Calculated properties

the reaction CH3C(C)CHC(C)CH3* → CH3C(C)CH* + CH3CC* on Ru(0001) precovered with 3.9 N per nm², 1.02 nm² cell / rev-vdW-DF2 (remark: the layer rearranges into a higher form than its reference, and a lower one may exist; the search may have missed a lower arrangement of the layer) / C-C distance in the transition state (breaking bond): 2.10 Å / magnitude of the transition state's imaginary frequency (rigid slab): 381 cm-1 / net Bader charge on the adsorbate in the transition state: -1.05 e / zero-point correction to the forward barrier: -0.11 eV